BaMo2O4(PO4)2 (space group P21/c) was studied in DFT-r2SCAN, where its density equals 4.22 g/cm³, its energy above competing phases equals -32 meV/atom and its cohesive energy equals 5.64 eV/atom.
ZnSr2SbP (space group P-6m2, #187) was studied in DFT-r2SCAN, where its density equals 4.56 g/cm³, its energy above competing phases equals 242 meV/atom, its cohesive energy equals 3.03 eV/atom and its states at Fermi level equals 0.48 per eV per atom.
Within r2SCAN+rVV10, InSc3S6 (space group I4_1/amd, #141) is found to have a density of 3.23 g/cm³, an energy above competing phases of 20 meV/atom and a cohesive energy of 5.19 eV/atom.
Within DFT-r2SCAN, RhEu2H6 (space group Fm-3m, #225) is found to have a density of 6.57 g/cm³, an energy above competing phases of 25 meV/atom, a cohesive energy of 3.29 eV/atom and a states at Fermi level of 0.19 per eV per atom.
VMg4O5 (space group C2/m, #12) was studied in DFT-r2SCAN, where its density equals 4.02 g/cm³, its energy above competing phases equals 14 meV/atom and its cohesive energy equals 5.39 eV/atom.
Within DFT-r2SCAN, Ti4Ge3Si (space group P2_1/m, #11) is found to have a density of 5.81 g/cm³, an energy above competing phases of 32 meV/atom, a cohesive energy of 5.04 eV/atom and a states at Fermi level of 0.22 per eV per atom.
five-layer Aurivillius Ti5Bi4Sr2O18 (space group Aea2, #41) was studied in r2SCAN+rVV10, where its density equals 7.09 g/cm³, its energy above competing phases equals 4 meV/atom and its cohesive energy equals 5.86 eV/atom.
Within DFT-r2SCAN, CaCu2In (space group Fm-3m) is found to have a density of 6.40 g/cm³, an energy above competing phases of 164 meV/atom, a cohesive energy of 3.21 eV/atom and a states at Fermi level of 0.43 per eV per atom.